{"formula": "NiPbF6", "sg": "R-3, no. 148", "xc": "HISS", "calculated electronic band gap [eV]": 3.96}
{"formula": "Ga4P3As", "sg": "P2221, no. 17", "case": "neutral P vacancy defect (VP) (site 1 of 3), relative to the pure elements, supercell of 32 atoms", "xc": "PET-OMat-S (machine-learned potential)", "energy of formation [eV]": 3.06}
{"formula": "HfSe3", "sg": "P21/m", "case": "sheet, 1 layer", "xc": "rVV10", "cleavage energy [J/m²]": 0.40}
{"formula": "SrCu2Se2(11-20) slab", "sg": "P-3m1, no. 164", "case": "slab thickness = 4.1 Å", "xc": "r²SCAN+D3(BJ)", "calculated electronic band gap [eV]": 1.56}
{"formula": "La4Zn4SiGe3", "sg": "C2", "xc": "r²SCAN", "bulk modulus [GPa]": 75}
{"formula": "ThCl4(100) slab", "sg": "I41/a, no. 88", "case": "slab thickness = 9.7 Å", "xc": "HSE06", "calculated electronic band gap [eV]": 5.61}
{"formula": "CaZn", "sg": "R-3m, no. 166", "case": "Li atom occupying a Zn lattice site (LiZn), 1/14 substitution", "xc": "r²SCAN", "unit cell dimension a [Å]": 4.377, "cell parameter along the c axis [Å]": 21.08, "average bond length at the dopant site (3 nearest neighbors) [Å]": 2.579, "relative variation of the volume per atom [%]": 0.681}
{"formula": "CaMgAu2(110) slab", "sg": "P4/mmm, no. 123", "case": "slab thickness = 7.2 Å", "xc": "r²SCAN+SOC", "remark": "doubtful: it includes the strain energy of another functional's geometry", "specific surface energy [J/m²]": 0.75}
{"formula": "Ta5VCr2", "sg": "I4/mmm", "xc": "r²SCAN", "density of states within about 0.4 eV of the Fermi energy [states/eV per atom]": 1.233, "G_Hill [GPa]": 32.42, "VRH Young's modulus [GPa]": 92.47, "maximum zone-centre phonon frequency ω_max of the modelled cell [cm-1]": 258.7, "mixing enthalpy with respect to P4/mmm V3Cr and P4/mmm Ta3Cr [meV/atom]": 18.88, "Poisson's ratio (Hill)": 0.426}
{"formula": "Ta2NiGe", "sg": "P21/m, no. 11", "xc": "r²SCAN+rVV10", "formation enthalpy [eV/atom]": -0.36}
{"formula": "Ba3Sr2Pd", "sg": "Immm", "xc": "HSE06", "remark": "doubtful: it includes the strain energy of another functional's geometry", "formation enthalpy [eV/atom]": -0.26}
{"formula": "Ba4SO3", "sg": "Cmce, no. 64", "xc": "r²SCAN", "calculated electronic band gap [eV]": 2.46}
{"formula": "Ti3In(110) slab", "sg": "Fm-3m, no. 225", "case": "slab thickness = 4.6 Å", "xc": "v2-sregTM", "remark": "doubtful: the cells may differ in a second way, such as a distortion that only some of them made, so their differences needn't come from the stated change", "E_vac − EF [eV]": 4.05}
{"formula": "Pd2InGa", "sg": "P63/mmc", "case": "(11-20) surface, 8.3 Å film", "xc": "HSE06", "remark": "doubtful: it includes the strain energy of another functional's geometry", "specific surface energy [J/m²]": 1.19}
{"formula": "SrHfZr2N4", "sg": "R3m", "case": "neutral Hf vacancy, 32-atom cell", "xc": "r²SCAN", "average outward movement of the atoms coordinating the defect site [Å]": 0.179, "maximum host-atom displacement [Å]": 0.199}
{"formula": "orthorhombic RuB2", "case": "Y atom occupying a Ru lattice site (YRu), 1/8 substitution", "xc": "r²SCAN", "energy of substitution [eV]": 3.27}
{"formula": "Ti4V2C3N3", "sg": "P3m1", "case": "neutral C-on-N antisite (site 3 of 3), 48-atom cell", "xc": "r²SCAN", "average outward movement of the atoms coordinating the defect site [Å]": -0.028, "maximum host-atom displacement [Å]": 0.051}
{"formula": "Ba2CaAl2P4", "sg": "C2/m, no. 12", "xc": "PBEsol+D3", "remark": "doubtful: it includes the strain energy of another functional's geometry", "formation enthalpy [eV/atom]": -1.08}
{"formula": "NaPt3O4", "sg": "Pm-3n", "case": "Mn substituting for Pt, 1 in 12", "xc": "r²SCAN+rVV10", "energy of substitution [eV]": -3.11}
{"formula": "TeAsI", "sg": "P21/m", "case": "sheet, 2 layers", "xc": "LDA", "conduction band minimum below the vacuum level [eV]": 4.40}
{"formula": "Ti3WRu4", "sg": "R-3m", "case": "neutral Ru vacancy (next to 7 Ti and 1 W), 32-atom cell, from the pure elements", "xc": "optPBE-vdW", "remark": "doubtful: it includes the strain energy of another functional's geometry", "energy of formation [eV]": 1.45}
{"formula": "MnCu6Ga", "sg": "Amm2, no. 38", "case": "Co atom occupying a Cu lattice site (CoCu) (site 2 of 4), 1/24 substitution", "xc": "r²SCAN", "density of states within about 0.4 eV of the Fermi energy [states/eV per atom]": 0.361, "spin polarization near EF [%]": -9.33, "net spin magnetization integrated over the cell [μ_B]": 0.984, "largest atomic spin magnetic moment [μ_B]": 4.061}
{"formula": "FeIr2Rh", "sg": "Pmm2", "case": "(110) surface, 8.7 Å film", "xc": "PBEsol", "remark": "not the ground state", "density of states within about 0.2 eV of the Fermi energy [states/eV per atom]": 1.289, "spin polarization near EF [%]": -9.02, "largest atomic spin magnetic moment [μ_B]": 2.873}
{"formula": "YGaF6", "sg": "Fm-3m, no. 225", "xc": "r²SCAN+D3(BJ)-ATM", "CBM effective mass [m₀]": 0.61}
{"formula": "La2PdSi3", "sg": "Fmmm, no. 69", "case": "Y atom occupying a La lattice site (YLa) (next to 4 Pd and 8 Si), 1/8 substitution", "xc": "r²SCAN", "unit cell dimension a [Å]": 8.311, "b [Å]": 8.766, "cell parameter along the c axis [Å]": 14.34, "average bond length at the dopant site (12 nearest neighbors) [Å]": 3.215, "relative variation of the volume per atom [%]": -1.326}
{"formula": "GaAlS3(010) slab", "sg": "Pnma, no. 62", "case": "slab thickness = 7.1 Å", "xc": "LDA", "VBM depth below vacuum [eV]": 6.61}
{"formula": "Na3MgHP2O8", "sg": "P-1", "xc": "HSEsol", "calculated widest band gap in the vicinity of the Fermi level [eV]": 6.911, "calculated HOMO-LUMO energy gap ΔEHL [eV]": 6.911}
{"formula": "Ba2ThCu2Se5", "sg": "C2/m, no. 12", "xc": "SevenNet-0 (machine-learned potential)", "formation enthalpy [eV/atom]": -1.47}
{"formula": "LiO(11-20) slab", "sg": "P-6m2, no. 187", "case": "slab thickness = 4.7 Å", "xc": "HSE06", "conduction band minimum below the vacuum level [eV]": 1.30}
{"formula": "CsB3H8", "sg": "Cmcm, no. 63", "case": "C atom occupying a B lattice site (CB) (5-fold site), 1/18 substitution", "xc": "r²SCAN", "remark": "doubtful", "calculated widest band gap in the vicinity of the Fermi level [eV]": 2.471}
{"formula": "SrSnO3", "sg": "Imma, no. 74", "case": "Ba atom occupying a Sr lattice site (BaSr), 1/6 substitution", "xc": "mBJ", "calculated widest band gap in the vicinity of the Fermi level [eV]": 2.973, "calculated HOMO-LUMO energy gap ΔEHL [eV]": 2.973, "expt.": "undoped SrSnO3 (orthorhombic perovskite, Pnma): band gap 4.27 eV (indirect)"}
{"formula": "CaPd3S4", "sg": "Pm-3n, no. 223", "case": "P atom occupying a S lattice site (PS), 1/16 substitution", "xc": "LDA", "remark": "doubtful: the moment doesn't fit the electron count, so bands are partly filled on this k-mesh", "net spin magnetization integrated over the cell [μ_B]": 0.778, "largest atomic spin magnetic moment [μ_B]": 0.384}